Calculated properties

Formula, Symmetry, Method, Result
RbCaH2F, P4/mmm, r²SCAN+rVV10, heat of formation -1.6 eV per atom
FeOCl-type TiNBr, -, "a calculation of effective masses (r²SCAN on HSE06+D3's structure, without spin-orbit coupling)", VB1–VB2 splitting at the VBM 0.20 eV; smallest vertical gap to the next band up among states near the conduction band edge 1.29 eV; minimum splitting between the top two valence bands near the VBM 0.14 eV
NbOI₂, Pmn2₁, r²SCAN+D4, net magnetic moment μ 0.0 μB/atom
Cs₂Na₂TiSe₄, P4₂/mcm, r²SCAN+rVV10, density 3.63 g/cm3; decomposition energy (negative if stable) 10 meV/atom; cohesive energy 3.59 eV per atom
Ba₃Si₄, Immm, r²SCAN+rVV10, average volume per atom 28 Å^3/atom
HoPd5Ge, P4/mmm, r2SCAN, decomposition energy (negative if stable) -26 meV/atom; DOS(EF) 0.15 per eV per atom
Na₃AsS₄, I-43m, r2SCAN, ε_inf 4.22; wavenumber of the lowest optical phonon at the Γ point 70 cm⁻¹; highest phonon frequency at Γ with the non-analytical term correction 423 cm⁻¹; mean polar phonon frequency 81 cm⁻¹
LaCl, P6₃/mmc, r2SCAN, electron-phonon resistivity at 300 K 20 micro-ohm cm